Computed values

| Formula | Symmetry | System | Functional | Remark | Result |
|---|---|---|---|---|---|
| gas-phase reaction NCCHO → HCO + CN | - | - | optB88-vdW//PBE0-D3(BJ) | not checked against measurements | enthalpy of reaction at 298 K 423.7 kJ mol⁻¹ |
| fluorinated (111) surface of bixbyite In2O3 bearing 3.4 bridging fluorine atoms per square nanometer | - | etch step HBr(g) → Br (on 3 In) + H (on 1 O) (HBr splitting its H-Br bond, starting over In and O), 1.78 nm² cell | r²SCAN+rVV10 | - | calculated initial thin-slab band gap including surface states 1.73 eV; calculated thin-slab energy gap with the products still on the surface, taking surface states into account 1.74 eV |
| Al3Nb (niobium trialuminide) | I4/mmm, #139 | random substitution of aluminum by niobium, D022 structure, 12.0 per 100 lattice sites, or 16% of the Al sites | LDA on PBEsol geometries | - | electronic density of states at the Fermi energy, N(EF) 0.42 states/(eV atom) |
| the gas-phase dissociative ionization e⁻ + MoS → Mo + S⁺ + 2 e⁻ | - | - | ωB97M-V//ωB97X-D3(BJ) | not checked against measurements | thermochemical reaction threshold ΔE(0 K) 14.03 eV |
| 2,2,6,6-tetramethyl-3,5-heptanedione (enol) adsorbed on amorphous SiO2 with 4.1 OH per nm² | - | coverage 0.34 per nm², intact | r²SCAN+rVV10 | one small patch, and a learned potential made the glass; the surface is metastable, as it has a lower form | sum of the net atomic Bader charges over the adsorbate 0.04 e; E_vac(after adsorption) − E_vac(before adsorption) -0.11 eV |
| Si on C's site near the interface of SiO2 on 4H-SiC(1-100) | - | 0.2 Å into the amorphous SiO2 from interface 1, at a site bonded to 1 O + 3 Si | HSE06 | one site in one model | M_tot (spin) for charge state +2 0.00 μ_B; closest-neighbor bond length of the Si atom, to O, charge state +2 1.718 angstrom; IAO charge of the Si atom, charge state +2 0.61 e |
| clean (110) surface of NiAl | - | N atom (bonded to H and 2 C, and to Al of the surface) of intact adsorbed HNMe2, coverage 1.08 per nm² | r²SCAN ΔSCF on r²SCAN+rVV10 geometries | not checked against measurements | core-level N 1s binding-energy shift (relative to N bonded to H and 2 C in gaseous HNMe2, after adding the adsorbate-free surface's work function) 0.29 eV; initial-state part of the N 1s shift (relative to N bonded to H and 2 C in gaseous HNMe2, after adding the adsorbate-free surface's work function) 3.01 eV; final-state (screening) part of the N 1s shift (relative to N bonded to H and 2 C in gaseous HNMe2, after adding the adsorbate-free surface's work function) -2.72 eV |
| (0001) surface of β-Si3N4 bearing 6.0 NH2 and 6.0 NH per nm², after 2.0 NH2 per nm² were replaced by F | - | 1.50 nm² cell | r²SCAN+rVV10 | - | nbb,broken per simulation cell 0.0 |
| wurtzite Al0.75Sc0.25N with 4.17% Lu on the cation sublattice | - | stress-free, one quasi-random Al34Sc12Lu2N48 cell, single domain | r2SCAN | the same calculation in r2SCAN+rVV10 missed its lab check | d33 15.1 pm/V; d31 -5.7 pm/V; d15 -2.6 pm/V; effective piezoelectric coefficient d33,f of a clamped film along c 9.09 pm/V |
| GaEt3 adsorbed on bare monoclinic HfO2(-111) | - | coverage 0.76 per nm², intact | r²SCAN+rVV10 | - | distortion energy of the surface on adsorption 0.31 eV; deformation energy of the adsorbate 0.59 eV; interaction energy of the strained adsorbate and surface in the distortion/interaction analysis -2.81 eV; nonlocal vdW term of the adsorption energy -0.68 eV |
| bare α-Al2O3(0001) | - | O atom (bonded to H and C) of intact adsorbed HCOOH, coverage 0.73 per nm² | r²SCAN ΔSCF on r²SCAN+rVV10 geometries | at best metastable, as a reacted form is lower; less sure, as electrons probably drifted into a level that the hole pulls down | O 1s core-level binding energy (CLBE, from the surface's pre-adsorption vacuum level, aligned to one measured peak) 541.37 eV; O 1s CLS relative to the substrate component 6.03 eV; final-state contribution to the O 1s core-level shift relative to the substrate peak 1.35 eV |
| short-circuited capacitor of tetragonal P4mm BaTiO3(001) with VN(001) electrodes | - | 17 cation planes thick, ending in BaO, rock-salt VN strained to fit the film, abrupt single-domain model, planes counted from the interface that the polarization points away from | r²SCAN+rVV10 | not checked against measurements | layer-projected DOS at the Fermi energy, cation layer 1 0.050 per eV per cation; layer-projected DOS at the Fermi energy, cation layer 2 0.46 per eV per cation; layer-projected DOS at the Fermi energy, cation layer 3 0.0061 per eV per cation; layer-projected DOS at the Fermi energy, cation layer 4 0.52 per eV per cation; layer-projected DOS at the Fermi energy, cation layer 5 0.0050 per eV per cation; layer-projected DOS at the Fermi energy, cation layer 6 0.29 per eV per cation |
| O-doped wurtzite AlN with O on 6.25% of anion sites and charge-compensating vacancies on 2.08% of cation sites | - | stress-free, Al47N45O3 cell, single domain | HSE06 | not checked against measurements | e33 1.49 C m⁻²; e31 -0.65 C m⁻²; e15 -0.33 C m⁻²; e31,f -1.10 C m⁻² |
| Si (silicon) | - | substitutional S impurity (S_Si), charge +2, no free-carrier scattering, 1e20 defects/cm³ | HSE06 (partly with r²SCAN force constants) + T-matrix and Boltzmann transport | the same calculation in r2SCAN missed its lab check on dopants that give free carriers; from a small supercell, whose images affect the defect strongly | relative lowering of the 300 K lattice thermal conductivity 23 %; defect-induced thermal resistivity at 300 K 1.8 m K/kW |
| surface dissociation step CCHCHCHC* + * → CCHCHCC* + H* on Al/Sc-terminated Al3Sc(111) | - | - | harmonic transition-state theory on r²SCAN+rVV10//rev-vdW-DF2 | the same calculation in rev-vdW-DF2 missed its lab check on barriers; a much lower path may exist | log10 of the rate constant of the forward reaction in s⁻¹ at 200 °C 1.8; log10 of the rate constant of the forward reaction in s⁻¹ at 300 °C 3.8; log10 of the rate constant of the forward reaction in s⁻¹ at 400 °C 5.2; log10 of the site-normalized backward rate constant in s⁻¹ at unit coverages, 300 °C 5.3 |
| fluorinated wz-ZnO(10-10), 11.9 F nm⁻² | - | reaction Zn* + 2 F* + 2 HCOOH(g) → Zn vacancy + Zn(HCOO)2(g) + 2 HF(g) at a top Zn atom (originally bonded to 4 F and 1 O), 1.34 nm² cell | ωB97M-V//r²SCAN+rVV10 | r2SCAN+rVV10 missed its lab check on which materials etch; the surface is metastable, as it has a lower form | ΔE_rxn per atom removed (overall reaction) 2.17 eV |
| Ti(C6H6)(ads) on Al3Ti(110) with Al termination | - | - | RPBE//rev-vdW-DF2 | the same calculation in rev-vdW-DF2 missed its lab check | reaction energy of formation from solid titanium, gaseous CH4 and gaseous H2 6.22 eV |
| Y–Ta pair (neutral atoms, isolated) | - | lowest electronic state found | scalar-relativistic r²SCAN | - | HOMO eigenvalue at an interatomic distance of 0.35 Å -3.41 eV; HOMO eigenvalue at an interatomic distance of 0.4 Å -5.06 eV; HOMO eigenvalue at an interatomic distance of 0.45 Å -5.85 eV; HOMO eigenvalue at an interatomic distance of 0.5 Å -6.28 eV; HOMO eigenvalue at an interatomic distance of 0.6 Å -6.25 eV; HOMO eigenvalue at an interatomic distance of 0.7 Å -5.87 eV |
| TiSi2 (titanium disilicide) | Fddd, #70 | interstitial Ti (Ti_i), with a the shortest axis and c the longest | r2SCAN | not checked against measurements | migration volume for diffusion along [100] 1.4 Å^3; Vineyard attempt frequency along a 30 THz; magnitude of the imaginary frequency at the saddle point for migration along a 2.1 THz |
| clean Mo(110) | - | reaction SiH3(NiPr2) → SiH2(NiPr2)* + H* (SiH3(NiPr2) = (diisopropylamino)silane) at a full inhibitor layer of aniline (bound by aniline → C6H6N* + ½ H2; 2.6 per nm²), less one molecule per cell,, 1.54 nm² cell, gas at 10 Pa | transition-state theory on optB88-vdW//r²SCAN+rVV10 | not checked against measurements; from a constrained structure, not a true saddle; other bonds change too; the true top may be higher; with estimated vibrations | log10 of the reverse rate constant in s⁻¹ at 250 °C 5.0 |
| SiH3(NiPr2) adsorbed on bare Ru(0001) | - | coverage 0.99 per nm², reacted: split into SiC6H14N (on Ru) and 3 × H (on Ru), 3 Si-H bonds opened | rev-vdW-DF2 | the same calculation in r2SCAN+rVV10 missed its lab check; other products may be lower | energy of reactive adsorption from the gas phase, negative for exothermic adsorption -4.20 eV |
| am-InGaZnO4 | - | O atom (bonded to 1 In and 2 Zn at 1.89 to 2.11 Å), defect-free, quenched sample 4 | LAK on r²SCAN geometries | such values missed their lab check; a learned potential made the glass | ¹⁷O QCC (C_Q) 4.41 MHz |
| the Σ61 (11 1 0)[001] symmetric tilt grain boundary in bcc W | - | - | PBEsol + Landauer transport | the same calculation in r2SCAN missed its lab check | RA 0.440 fΩ m²; mean electron reflectance 29.7 %; conductance per area from the Landauer formula 0.6752 ×10¹⁵ S/m² |
| delta-Ni2Al3 | P-3m1 | - | RPBE | not checked against measurements | (ρ₀λ)_a, constant mean free path 12.3 ×10⁻¹⁶ Ω m²; c-axis ρ₀λ figure of merit in the constant-mean-free-path approximation 19.3 ×10⁻¹⁶ Ω m²; direction-averaged ρ₀λ product (constant mean free path approximation) 14.0 ×10⁻¹⁶ Ω m² |
| Ge–O bond cleavage in GeCl3-OGeH3 (a cluster model of GeO2) by OH⁻ in aqueous solution | - | 3 further explicit waters, etchant at 1 mol/L, associative path | r²SCAN-D4/SMD//B3LYP-D4 | this method missed its lab check | Gibbs free energy barrier at 25 °C (largest rise from the reactants or any preceding minimum) 44.5 kJ mol⁻¹; log10 of the per-bond transition state theory rate in s⁻¹ at 25 °C in 1 M etchant 5.0 |
| GaN (gallium nitride) | - | S–N complex (S_N–N_i), charge 0, atom: S with 1 N at 1.64 Å and 2 Ga at 2.15 to 2.16 Å, part of the defect | r²SCAN ΔSCF | such values missed their lab check, which had only other elements | S 2p core-level shift with respect to S_N in the +1 charge state -0.60 eV; initial-state S 2p binding-energy shift with respect to the S_N defect with charge +1 -0.72 eV; final-state contribution to the S 2p core-level shift relative to S on the N site in charge state +1 0.12 eV |
| TiN(001)/m-HfO2(010)/TiN(001) stack | - | O atom (bonded to 1 Ti at 1.79 Å and 1 Hf at 1.99 Å with an angle of 148°; bonded to the added Ti; 4.2 Å into the monoclinic HfO2(010) from the electrode's outer plane) at Ti on Hf's site (3.3 Å into the monoclinic HfO2(010) from the electrode's outer plane) in a stack | LAK ΔSCF on r²SCAN geometries | atoms' shifts narrowly missed their lab check; one small model of the interface; the stack has a lower, rebuilt form; includes a wider rearrangement of the stack; the shift's zero is unsure by a few tenths of an eV | oxygen 1s core-electron binding energy relative to its average between 3 and 5.5 Å from the metal in defect-free monoclinic HfO2(010) -0.41 eV |
| a-In–Ga–Zn–O with cation ratio In:Ga:Zn = 2:1:3 | - | O atom (bonded to 2 In and 2 Zn; 3.02 Å from the defect) at an O vacancy holding one H (charge +1; as H on metal; the missing O was bonded to 2 In and 2 Zn; nearest metals In at 1.9 Å, Zn at 1.9 Å, In at 2.4 Å, Zn at 2.4 Å and Zn at 3.7 Å) | LAK on r²SCAN geometries | such values missed their lab check; a learned potential made the glass | ¹⁷O QCC (C_Q) -2.23 MHz |
| the gas-phase dissociative electron attachment e⁻ + SnH2(CO) → SnH2⁻ + CO | - | - | B2GP-PLYP-D3(BJ)//ωB97X-D3(BJ) | not checked against measurements | thermochemical reaction threshold ΔE(0 K) -0.67 eV |
| 2H-WSe2 (P63/mmc) substitutionally doped with nitrogen to 5.0×10²⁰ cm⁻³ (1.56% of the selenium sites) | - | bulk layered crystal, periodic array of neutral dopants, at the undoped r2SCAN+rVV10 lattice, no spin-orbit coupling | r²SCAN on r²SCAN+rVV10 geometries | not checked against measurements; its carriers are neither clearly free nor bound | change in energy on doping of the lowest minority-spin level arising from the splitting of the conduction band edge 0.041 eV; spectral weight of the lowest level of the split conduction band edge (minority spin) 79 %; minority-spin CB edge shift (doped − undoped), second-lowest split level 0.160 eV; minority-spin spectral weight of the second-lowest CBM sublevel 13 % |
| V_O near the a-Al2O3/a-SiO2 interface | - | 0.9 Å into the amorphous SiO2 from interface 1, total charge 0, reaction: Si-Si + H2 → Si-H + H-Si | HSE06 | one path at one site in one model; not checked against measurements | EIS − E(site⁰) − E(H2, gas) 0.05 eV; energy of the transition state with respect to the neutral site plus free H2 2.74 eV; EFS relative to neutral site + H2(g) 0.91 eV |
| 3C-SiC | F-43m | Na on C's site | HSE06 | a less sure level | ZPL for capture of a valence-band hole (initial charge state +2) 1.13 eV; relaxation energy for hole capture in charge state +2 0.23 eV; mean phonon energy of the q → q + 1 hole-capture transition with q = +2 66 meV; classical NMP hole-capture barrier (initial charge state +2) 0.86 eV; PL band maximum ħω_max for radiative capture of a VBM hole in charge state +2 0.89 eV; emission linewidth at 300 K for hole capture by the +2 charge state 0.31 eV |